DFT results

SiO₂(101) (α-cristobalite, 4.9 single silanols/nm²), band of the Si-O stretch of O bonded to Hf and Si (mixed with the symmetric Hf-O stretch of O bonded to Hf and Si; the higher in wavenumber of 2 such; one mode per cell) at the reacting site after the step Hf-O-H* + SiH3(NiPr2) → Hf-O-SiH3* + HNiPr2 (earlier: HfCl4 binds at O-H and loses Cl as HCl, then H2O replaces the grafted group's Cl with OH, releasing HCl (three times)), 1.6 nm² per periodic cell | r²SCAN+rVV10 (remark: such values missed their lab check in r2SCAN+rVV10; the product may have lower forms) | harmonic frequency: 1075 cm-1 | harmonic frequency ω of the deuterated analog (D for H): 1071 cm-1